At the a mean-field microkinetic model on rev-vdW-DF2 (worse than guessing on published processes) level, thermal ALD of Mo on Mo(110) using MoCl4 and SiH(CH3)3 (doses: 10 Pa for 2 s then 100 Pa for 10 s, with 5 s purges) (remark: this model missed its lab check; saturation is unsure, as dense layers rebuild the surface; no growth of Mo, with solid C favoured; that may be false, as this functional puts deposition too far uphill; not yet steady) shows a net Mo growth per cycle (100 °C) of 0.00 atoms/nm².